DFT results

| Formula | Case | Method | Remark | Stable charge across the gap of Si [e] |
|---|---|---|---|---|
| Ge on Si's site near the interface of HfO2/SiO2 on Si(001) | 0.7 Å into the amorphous SiO2 from interface 2, the first interface of SiO2 with HfO2, at a site bonded to 4 O | TASK | one site in one model; shallow levels aren't counted; includes a wider rearrangement of the stack | -2 |
| S-decorated regular Si-Si bond near the Si4O5N2/Si(001) interface | 1.0 Å on the silicon side of interface no. 1 | HSE06 | one site in one model; shallow levels aren't counted | 0.00 |
| oxygen vacancy near the SiO2/Si(001) interface | 1.1 Å into the a-SiO2 from interface 1 | HISS | one site in one model; shallow levels aren't counted | 0.00 |
| O interstitial close to the Si(001)/HfO2 interface | 0.7 Å into the Si from interface 1, the upper (001) face of Si against HfO2, bonded to 2 Hf + 1 Si at charge 0, bonded to 3 Hf at charge -2 | HISS | one site in one model; shallow levels aren't counted; the defect moves or rebonds away from this site | 0.00 |
| C_Si near the Si3N4/Si(001) interface | 3.8 Å on the silicon side of interface no. 1 | HSE06 | one site in one model; shallow levels aren't counted | 0.00 |
| N_2O≡Si• dangling bond with added Cl, near the Si2N2O/Si(001) interface | 3.4 Å into the a-Si2N2O from interface 2 | HISS | one site in one model; shallow levels aren't counted; a lower structure may be missing | 0.00 |